{"formula": "amorphous Ga2O3", "case": "Ga atom (bonded to 4 O; 2.39 Å from the defect) at interstitial H (charge +1; as a hydroxyl; nearest metals Ga at 2.4 Å, Ga at 2.5 Å, Ga at 2.5 Å, Ga at 2.6 Å and Ga at 3.0 Å)", "xc": "LAK on r²SCAN geometries", "remark": "such values missed their lab check; a learned potential made the glass", "NQCC C_Q for Ga-71 [MHz]": 23.0}
{"formula": "amorphous gallium zinc oxide with an atomic Ga:Zn ratio of 5:1", "case": "Ga atom (neighbours O at 1.83, 1.84 and 1.91 Å; H at 1.55 Å; nearest metal Ga at 2.98 Å; 1.55 Å from the defect) at interstitial H (charge -1; as H on metal; nearest metals Ga at 1.6 Å, Zn at 2.2 Å, Zn at 2.8 Å, Ga at 2.9 Å and Ga at 3.0 Å)", "xc": "HSE06 on r²SCAN geometries", "remark": "such values missed their lab check; a learned potential made the glass; usually not the lowest form at this charge", "NQCC C_Q for Ga-71 [MHz]": -19.4, "quadrupole asymmetry parameter η": 0.79}
{"formula": "amorphous indium gallium oxide with an atomic In:Ga ratio of 1:5", "case": "Ga atom (bonded to 4 O; 3.65 Å from the defect) at an O vacancy holding two H (charge +2; as one H on metal and a hydroxyl; the missing O was bonded to 3 Ga; nearest metals Ga at 1.9 Å, Ga at 2.2 Å, Ga at 2.3 Å, In at 3.5 Å and Ga at 3.7 Å)", "xc": "r2SCAN meta-GGA", "remark": "such values missed their lab check; a learned potential made the glass", "NQCC C_Q for Ga-71 [MHz]": 24.8, "quadrupole asymmetry parameter η": 0.75}
{"formula": "amorphous gallium zinc oxide with an atomic Ga:Zn ratio of 2:1", "case": "Ga atom (bonded to 4 O; 3.70 Å from the defect) at an O vacancy holding one H (charge +1; as H on metal; the missing O was bonded to 2 Ga and 2 Zn; nearest metals Ga at 2.2 Å, Zn at 2.4 Å, Ga at 2.4 Å, Zn at 2.6 Å and Ga at 3.5 Å)", "xc": "r2SCAN meta-GGA", "remark": "such values missed their lab check; a learned potential made the glass; the sign means little, as η is near 1", "NQCC C_Q for Ga-71 [MHz]": 13.4, "quadrupole asymmetry parameter η": 0.93}
{"formula": "amorphous indium gallium oxide with an atomic In:Ga ratio of 1:2", "case": "Ga atom (neighbours O at 1.87, 1.90, 1.93, 2.01 and 2.01 Å; nearest metal Ga at 2.80 Å; 2.31 Å from the defect) at interstitial H (charge +1; as a hydroxyl; nearest metals Ga at 2.3 Å, In at 2.7 Å, Ga at 3.1 Å, In at 3.3 Å and Ga at 3.3 Å)", "xc": "r2SCAN meta-GGA", "remark": "such values missed their lab check; a learned potential made the glass", "NQCC C_Q for Ga-71 [MHz]": -20.2, "quadrupole asymmetry parameter η": 0.62}
{"formula": "In-Ga-Zn oxide (amorphous, 1:4:1 metal atomic ratio)", "case": "Ga atom (neighbours O at 1.82, 1.82, 1.89 and 1.93 Å; nearest metal Ga at 2.99 Å; 2.37 Å from the defect) at interstitial H (charge +1; as a hydroxyl; nearest metals Ga at 2.3 Å, Ga at 2.4 Å, Ga at 2.7 Å, Ga at 3.0 Å and Ga at 3.0 Å)", "xc": "HSE06 on r²SCAN geometries", "remark": "such values missed their lab check; a learned potential made the glass", "NQCC C_Q for Ga-71 [MHz]": -20.0, "quadrupole asymmetry parameter η": 0.52}
{"formula": "amorphous Ga-Zn oxide (Ga:Zn = 1:1)", "case": "Ga atom (neighbours O at 1.82, 1.85 and 1.94 Å; H at 1.63 Å; nearest metal Ga at 2.92 Å; 1.63 Å from the defect) at an O vacancy holding two H (charge 0; as two H on metals; the missing O was bonded to 2 Ga and 1 Zn; nearest metals Ga at 1.8 Å, Zn at 2.0 Å, Zn at 3.0 Å, Zn at 3.1 Å and Ga at 3.2 Å)", "xc": "HSE06 on r²SCAN geometries", "remark": "such values missed their lab check; a learned potential made the glass; includes a lasting rearrangement of the glass", "NQCC C_Q for Ga-71 [MHz]": 15.6, "quadrupole asymmetry parameter η": 0.49}
{"formula": "In-Ga-Zn oxide (amorphous, 2:3:1 metal atomic ratio)", "case": "Ga atom (with a share of the trapped electrons; neighbours O at 1.84, 1.88 and 1.89 Å; nearest metal In at 2.63 Å; 4.05 Å from the defect) at interstitial H (charge -1; as a hydroxyl; nearest metals Zn at 2.3 Å, Zn at 2.4 Å, Ga at 2.5 Å, Ga at 2.6 Å and Zn at 2.7 Å)", "xc": "r2SCAN meta-GGA", "remark": "such values missed their lab check; a learned potential made the glass; metals trap two of the electrons, and in HSE06 such forms are almost never as stable as charge +1", "NQCC C_Q for Ga-71 [MHz]": -16.7, "quadrupole asymmetry parameter η": 0.26}